First-principles data

[DFT (r2SCAN)] MnNi2(118) surface (I4_1/amd): work function = 4.45 eV
[r²SCAN+rVV10] HoTl(110)/Cu2O(110) interface: shortest distance across the interface = 2.02 Å
[r²SCAN+rVV10] CaZnF4(001)/GeSe(001) interface: work of separation (WoS) = 0.275 J m⁻², shortest distance across the interface = 2.76 Å, interface dipole = 0.117 eV
[r²SCAN+rVV10] R-3m Bi(01-12) on Fm-3m YN(100): shortest distance across the interface = 2.98 Å, interface dipole = 0.979 eV
[HSE06 with spin–orbit coupling] Si/Si0.71875Ge0.28125 on Si0.6875Ge0.3125(001): conduction band offset (Si0.71875Ge0.28125 relative to Si) = 0.229 eV, valence band offset (Si relative to Si0.71875Ge0.28125) = -0.152 eV, computed energy gap of Si = 0.918 eV, computed energy gap of Si0.71875Ge0.28125 = 0.995 eV
[r²SCAN+rVV10 with HSE06 band edges] In4Se3(010)/Ge(100) junction: valence band offset (In4Se3 relative to Ge) = -0.206 eV, conduction band offset (In4Se3 relative to Ge) = -0.253 eV
[r²SCAN+rVV10 with HSE06 band edges] ScVO4(100)/TiO2(110) (P4_2/mnm) junction: valence band offset (ScVO4 relative to TiO2) = -0.865 eV, conduction band offset (ScVO4 relative to TiO2) = -0.100 eV
[r²SCAN+rVV10] LiI(100)/InP(100) interface: work of separation (WoS) = 0.565 J m⁻², shortest distance across the interface = 2.62 Å, interface dipole = -0.0667 eV
[r²SCAN+rVV10] Zr(10-10)/Ta2Se(001) interface: work of separation (WoS) = 1.91 J m⁻², shortest distance across the interface = 2.69 Å, contact potential difference (CPD) = 0.144 eV
[r²SCAN+rVV10 with HSE06 band edges] Cr(111) on top of Tm2O2S(0001) (remark: this method failed a lab check: a barrier's change between two metals on one substrate; 4f levels left out): electron injection barrier = 1.23 eV, hole injection barrier = 2.90 eV
[r²SCAN+rVV10] perovskite CaSnO3(100)/La2Zr2O7(110) interface: work of separation (WoS) = 1.20 J m⁻², shortest distance across the interface = 2.11 Å, interface dipole = 0.910 eV
[r²SCAN+rVV10] 2L-CrPSe4: kn = 47.0 GPa/nm, tangential interface stiffness (Kt) = 17.4 GPa/nm, van der Waals gap (nucleus to nucleus) = 2.56 Å
[r²SCAN+rVV10] Mo(110)/β-YF3-structured YF3(010) interface: film–substrate separation = 2.24 Å
[r²SCAN+rVV10] CsS(011)/Ge(110) interface: work of separation (WoS) = 0.441 J m⁻², shortest distance across the interface = 2.61 Å, interface dipole = -2.18 eV
[HSE06 with r²SCAN's spin-orbit shift] YOI/SnSe2 van der Waals heterostructure: computed energy gap of SnSe2 = 1.45 eV, computed energy gap of YOI = 4.44 eV
[r²SCAN+rVV10 with HSE06 band edges] In(001) on top of Mg3NF3(100) (remark: this method failed a lab check: a barrier's change between two metals on one substrate): electron injection barrier = 2.09 eV, hole injection barrier = 3.40 eV